Within LDA, La substituting for Sr in SrTi4O8 (R-3m) (1 in 4) is found to have a D(E) averaged from about 0.4 eV below to about 0.4 eV above E$_{F}$ of 0.597 states/eV per atom.
A neutral C vacancy (next to 3 Cr and 3 V) in Ti2V2CrC5 (R3m) (40-atom cell) was studied in r²SCAN (remark: doubtful: the cells may differ in a second way, such as a distortion that only some of them made, so their differences needn't come from the stated change), where its D(E) averaged from about 0.4 eV below to about 0.4 eV above E$_{F}$ equals 0.378 states/eV per atom, its spin polarisation near the Fermi level equals 14.53 % and its total spin magnetic moment of the cell equals 6.366 Bohr magnetons.
Within SOGGA11, SrYAu2Zn2 (C2/m) is found to have a D(E) averaged from about 0.4 eV below to about 0.4 eV above E$_{F}$ of 0.652 states/eV per atom.
Within r²SCAN, the ruthenium cobalt sulfide RuCo$_{8}$S$_{8}$ (I4/mmm) is found to have a D(E) averaged from about 0.4 eV below to about 0.4 eV above E$_{F}$ of 0.530 states/eV per atom.